formula; symmetry; functional; result
Sc3InGa2N6; P2/m; PBEsol; "enthalpy of mixing ΔH_mix from the P2/m end members ScInN₂ and ScGaN₂ 29.05 meV/atom; hole effective mass (harmonic mean over directions) 0.601 m_0"
Sc3In2GaN6; P2/m; PBEsol; enthalpy of mixing ΔH_mix from the P2/m end members ScInN₂ and ScGaN₂ 25.92 meV/atom